First-principles data

At the r2SCAN level, Sr2SnMoO6 (P21/c) shows a magnetisation μ0M of 0.18 T.
At the r2SCAN level, the 197Au Mössbauer spectrum of Ti2MnAu (P4/mmm) shows a nuclear quadrupole splitting of Au of -1.74 mm/s, a principal component of the electric field gradient at the gold site of -16.4 ×10²¹ V/m² and an asymmetry parameter of the electric field gradient at Au of 0.00.
At the r2SCAN+rVV10 level, Sr2Pd3AuBi4 (P-4m2) shows an absolute value of eQV_zz/h at the gold nucleus of 17.3 MHz and a position of the highest-frequency peak in the gold NQR spectrum of 8.64 MHz.
According to r2SCAN+rVV10 with HSE06 band edges, Gd on La's site in La3Au3Bi4 (I-43d) (in the growth that favours it most) has an E_form (EF at midgap) of 0.05 eV.
According to r2SCAN, Ir-193 Mossbauer data on Ba3SrAm2Ir2O12 (P-4) has a nuclear quadrupole splitting of Ir of -0.63 mm/s, a principal component of the electric field gradient at the iridium site of -3.82 ×10²¹ V/m² and an asymmetry parameter of the electric field gradient at Ir of 0.64.
At the r2SCAN with spin–orbit coupling level, Mn2Rh (Cmcm) shows a MCA energy of 0.032 meV per magnetic atom.
At the r2SCAN+rVV10 level, TeO2(101) on top of SiC2N4(100) shows a separation work of 0.46 J/m² and a potential step due to the interface dipole of -0.74 eV.
At the r2SCAN+rVV10 level, CsAuS2 (P4/mbm) shows a principal component of the electric field gradient at the gold site of 21.5 ×10²¹ V/m² and an asymmetry parameter of the electric field gradient at Au of 0.61.
At the r2SCAN level, Y2Au6Zn (P-3m1) shows a principal component of the electric field gradient at the gold site of -8.06 ×10²¹ V/m², an asymmetry parameter of the electric field gradient at Au of 0.14, an absolute value of eQV_zz/h at the gold nucleus of 107 MHz and a position of the highest-frequency peak in the gold NQR spectrum of 53.5 MHz.
At the r2SCAN level, V2CrNi (P4/mmm) shows a Dsw of 1430 meV Å² and an exchange constant A of 19 pJ/m.
According to HSE06, Ni_Si in non-crystalline SiN1.333 (remark: this method failed its lab check in oxides; a learned potential made the glass; the carrier often lies away from the defect) has a SD of the (0/-1) level above EV over sites of 0.22 eV.
According to r2SCAN with spin–orbit coupling, conduction electrons in Rb2Si2O5 (C2/c) has a thermopower at room temperature for a doping level of 1e+20 cm⁻³ of -66 μV K⁻¹.
At the r2SCAN level, Ir-193 Mossbauer data on Zr3NiIrPtAl3 (P-6) shows a nuclear quadrupole splitting of Ir of 7.58 mm/s, a principal component of the electric field gradient at the iridium site of 49.1 ×10²¹ V/m² and an asymmetry parameter of the electric field gradient at Ir of 0.00.
According to r2SCAN+rVV10, non-crystalline antimony-tellurium-selenium-sulfur (24 at.% Sb, 26 at.% Te, 22 at.% Se and 28 at.% S) has an average atomic coordination of 2.320.
At the r2SCAN with spin–orbit coupling level, FeRuO4 (I41md) shows a magnetocrystalline anisotropy constant of -0.59 MJ/m³ and a MCA energy of -0.12 meV per magnetic atom.
At the r2SCAN+U level, LaMn3Ga4O12 (Im-3) (absolute temperature 300 K) shows a κL of 11 W/m-K, a phonon thermal conductivity of the isotopically pure crystal of 11 W/m-K, a polycrystalline lattice thermal conductivity (100 nm grain size) of 5.6 W/m-K, a phonon thermal diffusivity of 3.5 mm²/s, a volumetric heat capacity at constant volume of 3.09 MJ/(m³ K) and an anharmonic phonon linewidth as a percentage of phonon frequency (weighted by heat capacity) of 1.8.
According to HSE06 with spin–orbit coupling, BaCuScSe3 (Cmcm) has a Sa (undoped, 600 K) of -160 μV K⁻¹, an intrinsic Seebeck coefficient along the b axis at 600 K of -286 μV K⁻¹ and a Seebeck coefficient Sc of the undoped material at 600 K of 355 μV K⁻¹.
According to r2SCAN, Fe 2p core electrons in Ca2FeN2 (C2/m) (reference: LaFePO, in space group 129) has a binding energy with respect to the top of the valence band of 707.98 eV, a core-electron binding energy shift (ΔCEBE) of 1.18 eV and a final-state part of the XPS binding energy shift of 0.57 eV.
According to HSE06 with spin–orbit coupling, holes in FeSn2(CN)6 (P-3) has a thermopower at 900 K for a doping level of 1e+18 cm⁻³ of 822 μV K⁻¹, a thermopower at 900 K for a doping level of 1e+19 cm⁻³ of 624 μV K⁻¹, a thermopower at 900 K for a doping level of 1e+20 cm⁻³ of 426 μV K⁻¹ and a thermopower at 900 K for a doping level of 1e+21 cm⁻³ of 230 μV K⁻¹.
At the r2SCAN level, V6Rh5Ir (C2/m) shows a principal component of the electric field gradient at the iridium site of 6.34 ×10²¹ V/m², an asymmetry parameter of the electric field gradient at Ir of 0.94, an absolute value of eQV_zz/h at the iridium nucleus of 125 MHz and a position of the highest-frequency peak in the iridium NQR spectrum of 71.3 MHz.
At the r2SCAN+rVV10 level, Sr(H2PO2)2 (C2/c) (absolute temperature 300 K) shows a 100 × τ_4ph⁻¹/τ_total⁻¹ for heat-carrying modes of 9 and a percentage contribution of tunneling to thermal conductivity of 7.
At the r2SCAN level, Pd2PtTe4 (C2/m) shows a principal component of the electric field gradient at the platinum site of -1.43 ×10²¹ V/m² and an asymmetry parameter of the electric field gradient at Pt of 0.30.
According to r2SCAN+U shifted to the HSE06 gap, CsEuMnO3 (Cmcm) has a direct optical absorption coefficient α at λ = 589 nm of 12 per μm.
According to r2SCAN, PdGeIrO6 (P-31c) has a principal component of the electric field gradient at the iridium site of 12.7 ×10²¹ V/m² and an asymmetry parameter of the electric field gradient at Ir of 0.00.
According to r2SCAN with spin–orbit coupling, holes in the valence band of Rb4SnO4 (P-1) (remark: The holes are so heavy that they may hop rather than move in bands, which the calculation assumes) has a maximum PF/τ at 900 K of 5.1 ×10¹⁰ W/(m K² s).
According to r2SCAN+rVV10 shifted to the HSE06 gap, Cs2Cu2Te3 (P-1) has a direct optical absorption coefficient α at λ = 589 nm of 17 per μm.
At the r2SCAN level, Cu2HgSiSe3S (Cm) shows a vibrational free energy at 200 K of 3 meV/atom.
According to r2SCAN, Au-197 Mossbauer data on MoPd5Au2 (I4/mmm) has a nuclear quadrupole splitting of Au of 0.21 mm/s, a principal component of the electric field gradient at the gold site of 1.96 ×10²¹ V/m² and an asymmetry parameter of the electric field gradient at Au of 0.16.
At the r2SCAN+rVV10 level, Cs6I5 (C2/m) shows an electron effective mass of 1.80 m₀.
According to r2SCAN+rVV10, CsIr2Sb2 (I4/mmm) has a principal component of the electric field gradient at the iridium site of 12.8 ×10²¹ V/m² and an asymmetry parameter of the electric field gradient at Ir of 0.00.
According to DD-RSH-CAM, V_Bi in antiperovskite Mg3BiN has a (+2/+1) double donor level above the valence band of 0.33 eV, a (+2/+1) double donor level below the conduction band of 0.79 eV, a (+1/0) donor level above the valence band of 1.12 eV and a (+1/0) donor level below the conduction band of 0.00 eV.
At the r2SCAN level, PtAu14Zn (Amm2) shows a principal component of the electric field gradient at the platinum site of 6.76 ×10²¹ V/m² and an asymmetry parameter of the electric field gradient at Pt of 0.08.